First-principles data

With r2SCAN+U, we obtain for Fe1 H2 Li1 O6 P2 (space group I-42d) a convex hull distance ΔE_hull of 43 meV per atom and a calculated density of 2.64 g/cc.

Calculations on Rb3AlS3 (space group C2/m) with r2SCAN+rVV10 yield an effective electron mass m*e (∥ [101]) of 0.37 mₑ and an electron mass transverse to that direction of 0.38 mₑ.

Calculations on F7 Hf1 Pu1 (space group P21) with r2SCAN shifted to the HSE06 gap yield a n(589 nm) at 26° from the a axis of 1.49, a refractive index for 589 nm light polarised parallel to the b-axis of 1.50 and a refractive index at 589 nm at 38° to the c axis of 1.50.

With r2SCAN, we obtain for Au3 Cu4 Ga4 (space group P1) an ε2 at 0.5 eV excluding the intraband (Drude) term of 145, an ε2 at 0.75 eV excluding the intraband (Drude) term of 114, an ε2 at 1 eV excluding the intraband (Drude) term of 71, an ε2 at 1.25 eV excluding the intraband (Drude) term of 46, an ε2 at 1.5 eV excluding the intraband (Drude) term of 25 and an ε2 at 2 eV excluding the intraband (Drude) term of 11.

With r2SCAN+U, we obtain for Mg1 Mo1 O6 Sc2 (space group P1) a rigidity modulus of 79.6 GPa, a modulus of elasticity of 207 GPa, a transverse contraction ratio of 0.30, a calculated density of 4.49 g/cc, a B of 173 GPa and an elastic anisotropy (universal index) of 0.12.

Calculations on Ge2 Mg1 Se3 (space group Immm) with r2SCAN shifted to the HSE06 gap yield a static refractive index n(0) of 4.48, an optical dielectric constant of 20.0, a n(589 nm) of 5.11, a birefringence Δn at long wavelengths of 1.034, a birefringence (λ = 589 nm) of 0.094 and an energy at which direct absorption first reaches 1 per micrometre of 1.08 eV.

Calculations on Br5 Cs2 O1 Tc1 (space group I4mm) with r2SCAN+rVV10 yield an effective mass of electrons of 8.00 mₑ.

With r2SCAN, we obtain for Cr1 Nb1 Ti1 (space group Imma) a titanium 3d occupation number per atom of 2.7, a band center ε_3d − EF of occupied Ti states of -1.03 eV, a niobium 4d occupation number per atom of 4.5, a band center ε_4d − EF of occupied Nb states of -1.87 eV, a chromium 3d occupation number per atom of 5.1 and a band center ε_3d − EF of occupied Cr states of -1.80 eV.

Calculations on Pd5Cu2Ag5 (space group C2/m) with r2SCAN yield a mean net atomic charge of Pd from Bader analysis of -0.18 e, a mean net atomic charge of Cu from Bader analysis of 0.25 e and a mean net atomic charge of Ag from Bader analysis of 0.08 e.

With r2SCAN+rVV10, we obtain for Ba3AgUS6 (space group R-3c) a largest on-site spin moment (sphere-integrated) of 1.16 μB and an energy by which the best altermagnetic configuration is favored over the best non-altermagnetic one of -0.4 meV per magnetic atom.

Calculations on β-TiCu4 with r2SCAN yield a product of resistivity and electron mean free path along the least favourable axis of 19.8 ×10⁻¹⁶ Ω m².

With r2SCAN, we obtain for LiLa2ReO6 (space group P21/c) a first-neighbor distance r(Re–O) of 1.94 Å, a first-neighbor distance r(Li–O) of 2.09 Å and a first-neighbor distance r(La–O) of 2.41 Å.